Simulation summary

Crystal & Space group & Theory & Result \\
\hline
P$_2$I$_2$O$_9$ & Cc & DFT-r2SCAN & avg. Bader charge (P) 3.87 e; avg. Bader charge (I) 2.29 e; avg. Bader charge (O) -1.37 e \\
LaZn$_2$Sn$_2$ & I4/mmm & DFT-r2SCAN & avg. Bader charge (La) 1.44 e; avg. Bader charge (Zn) 0.00 e; avg. Bader charge (Sn) -0.71 e \\
Cs$_2$KBr$_3$ & P-3m1 & r2SCAN+rVV10 & avg. Bader charge (Cs) 0.83 e; avg. Bader charge (K) 0.85 e; avg. Bader charge (Br) -0.84 e \\
Rb$_2$SrSn$_2$Te$_4$ & C2/m & r2SCAN+rVV10 & avg. Bader charge (Rb) 0.79 e; avg. Bader charge (Sr) 1.47 e; avg. Bader charge (Sn) 0.51 e; avg. Bader charge (Te) -1.01 e \\
Na$_3$Y$_3$HfSe$_8$ & R-3m & r2SCAN+rVV10 & avg. Bader charge (Na) 0.86 e; avg. Bader charge (Y) 1.97 e; avg. Bader charge (Hf) 2.14 e; avg. Bader charge (Se) -1.33 e \\
La$_6$C$_2$NSe$_3$ & C2/m & DFT-r2SCAN & avg. Bader charge (La) 1.67 e; avg. Bader charge (C) -2.07 e; avg. Bader charge (N) -1.85 e; avg. Bader charge (Se) -1.35 e \\
GdNiSb & F-43m & DFT-r2SCAN & avg. Bader charge (Gd) 1.48 e; avg. Bader charge (Ni) -0.65 e; avg. Bader charge (Sb) -0.82 e \\
Ta$_2$Ni$_9$Au & P4/mmm & DFT-r2SCAN & avg. Bader charge (Ta) 1.36 e; avg. Bader charge (Ni) -0.24 e; avg. Bader charge (Au) -0.56 e \\
Ni$_2$CoFe$_3$(PO$_4$)$_6$ & R3 & r2SCAN+U & avg. Bader charge (Ni) 1.47 e; avg. Bader charge (Co) 1.89 e; avg. Bader charge (Fe) 2.07 e; avg. Bader charge (P) 3.90 e; avg. Bader charge (O) -1.44 e \\
YScTeO$_6$ & P-31c & DFT-r2SCAN & avg. Bader charge (Y) 2.36 e; avg. Bader charge (Sc) 2.12 e; avg. Bader charge (Te) 3.46 e; avg. Bader charge (O) -1.32 e \\
YAuSi$_2$ & Cmcm & DFT-r2SCAN & avg. Bader charge (Y) 1.68 e; avg. Bader charge (Au) -0.92 e; avg. Bader charge (Si) -0.38 e \\
Pd$_2$PtAg & Cmmm & DFT-r2SCAN & avg. Bader charge (Pd) 0.02 e; avg. Bader charge (Pt) -0.23 e; avg. Bader charge (Ag) 0.20 e \\
ScAlTeO$_6$ & P-31c & DFT-r2SCAN & avg. Bader charge (Sc) 2.22 e; avg. Bader charge (Al) 2.59 e; avg. Bader charge (Te) 3.47 e; avg. Bader charge (O) -1.38 e \\
Hg$_4$Te$_3$S & R3m & r2SCAN+rVV10 & avg. Bader charge (Hg) 0.26 e; avg. Bader charge (Te) -0.15 e; avg. Bader charge (S) -0.60 e \\
BaPtIn2Sn & I4mm & DFT-r2SCAN & avg. Bader charge (Ba) 1.27 e; avg. Bader charge (Pt) -1.34 e; avg. Bader charge (In) 0.27 e; avg. Bader charge (Sn) -0.46 e \\
UTl₂RbI₆ & #146 & r2SCAN+U & avg. Bader charge (Rb) 0.85 e; avg. Bader charge (Tl) 0.63 e; avg. Bader charge (U) 1.89 e; avg. Bader charge (I) -0.67 e \\
Nb$_2$Cr & I4/mmm & DFT-r2SCAN & avg. Bader charge (Nb) 0.17 e; avg. Bader charge (Cr) -0.35 e \\
SrBiS$_2$F & P4/nmm & r2SCAN+rVV10 & avg. Bader charge (Sr) 1.64 e; avg. Bader charge (Bi) 1.33 e; avg. Bader charge (S) -1.06 e; avg. Bader charge (F) -0.85 e \\
Sr$_4$Mg$_3$Pd$_2$ & C2/m & DFT-r2SCAN & avg. Bader charge (Sr) 1.10 e; avg. Bader charge (Mg) 0.38 e; avg. Bader charge (Pd) -2.77 e \\
La6NiZn5 & Immm & DFT-r2SCAN & avg. Bader charge (La) 1.14 e; avg. Bader charge (Ni) -1.50 e; avg. Bader charge (Zn) -1.06 e \\
Sr$_2$Pt$_4$ZnSn$_3$ & P-4m2 & DFT-r2SCAN & avg. Bader charge (Sr) 1.46 e; avg. Bader charge (Pt) -1.23 e; avg. Bader charge (Zn) 0.38 e; avg. Bader charge (Sn) 0.55 e \\
LiBaAlBi2 & I-4m2 & r2SCAN+rVV10 & avg. Bader charge (Li) 0.86 e; avg. Bader charge (Ba) 1.32 e; avg. Bader charge (Al) 1.18 e; avg. Bader charge (Bi) -1.68 e \\
MgCu3Si2 & Immm & DFT-r2SCAN & avg. Bader charge (Mg) 1.64 e; avg. Bader charge (Cu) -0.29 e; avg. Bader charge (Si) -0.39 e \\
PtBe & Pm-3m & DFT-r2SCAN & avg. Bader charge (Pt) -1.64 e; avg. Bader charge (Be) 1.64 e \\